{"formula": "EuGaF6", "sg": "Fm-3m", "xc": "r²SCAN", "CBM effective mass [m_e]": 13.00}
{"formula": "CoNi2Cu", "sg": "P4/mmm", "xc": "r²SCAN", "absorptive part of the interband relative permittivity at 3 eV": 13, "absorptive part of the interband relative permittivity at 5 eV": 4.4}
{"formula": "W2MoCoB3", "sg": "Cmcm", "xc": "r²SCAN", "reflectance at a wavelength of 450 nm [%]": 52, "reflectance at a wavelength of 550 nm [%]": 58, "reflectance at a wavelength of 633 nm [%]": 59, "reflectance at a wavelength of 650 nm [%]": 59}
{"formula": "La6RuPt2", "sg": "P21/c", "xc": "r²SCAN", "E_form [eV atom⁻¹]": -0.69}
{"formula": "YbBPO5", "sg": "P3221", "xc": "r²SCAN", "m*_DOS (electrons) [m_e]": 0.47, "CB effective density of states at room temperature [per cm³]": 8.1e+18, "energy separation between the two lowest conduction bands [eV]": 1.88, "E(VB) − E(VB−1) [eV]": 0.00}
{"formula": "Cs2TcICl5", "sg": "I4mm", "xc": "r2SCAN+rVV10", "E above hull [meV atom⁻¹]": 18, "cohesive energy (E_coh) [eV atom⁻¹]": 3.45, "crystallographic density Dx [g/cm3]": 3.90, "energy of formation including the spin-orbit interaction [eV atom⁻¹]": -1.642}
{"formula": "TaFeIrAl", "sg": "F-43m", "xc": "r²SCAN", "size of the spin moment per iron atom with spin-orbit interaction included [μB]": 1.91}
{"formula": "Nb6Mo5Ir", "sg": "Immm", "xc": "r²SCAN", "number of 4d electrons per niobium atom in filled states": 4.1, "mean energy of the filled niobium 4d states measured from the Fermi level [eV]": -2.41, "number of 4d electrons per molybdenum atom in filled states": 5.3, "mean energy of the filled molybdenum 4d states measured from the Fermi level [eV]": -2.15, "number of 5d electrons per iridium atom in filled states": 7.8, "mean energy of the filled iridium 5d states measured from the Fermi level [eV]": -3.68}